DFT results

## CmCoH6 [R-3m]
r2SCAN results
300 K effective density of valence-band states NV: 5.9e+18 cm⁻³
VB1–VB2 splitting in the spin channel of the VBM: 0.00 eV
energy separation between the spin-up and spin-down valence-band maxima: 0.81 eV